DFT results

When Cd$_2$MgO$_3$ (Cmc2$_1$) (T = 300 K) is calculated with r²SCAN, the median mean free path of heat-carrying phonons is 73 nm, the thermal-conductivity-weighted median phonon group velocity is 2.1 km s⁻¹ and the median lifetime of the phonons responsible for heat conduction is 30 ps. We ran r²SCAN on calcium hexaluminate (P6$_3$mc) and found that its maximum polar-mode LO frequency ω$_{LO}$ is 923 cm-1. We ran HSE06 with spin–orbit coupling on electron transport in Ti$_4$CaSr$_3$O$_{12}$ (C2) and found that its absolute Seebeck coefficient S(T = 900 K) at doping level N = 1e+18 cm⁻³ is -760 μV K⁻¹, its absolute Seebeck coefficient S(T = 900 K) at doping level N = 1e+19 cm⁻³ is -562 μV K⁻¹, its absolute Seebeck coefficient S(T = 900 K) at doping level N = 1e+20 cm⁻³ is -365 μV K⁻¹ and its absolute Seebeck coefficient S(T = 900 K) at doping level N = 1e+21 cm⁻³ is -175 μV K⁻¹. When Mn$_2$Ba$_4$O$_7$ (Cmce) (T = 300 K) is calculated with r2SCAN+U, the a-axis lattice thermal conductivity is 4.3 W/(m·K), the lattice contribution to the b-axis thermal conductivity is 5.2 W/(m·K) and the lattice thermal conductivity along [001] is 5.3 W/(m·K).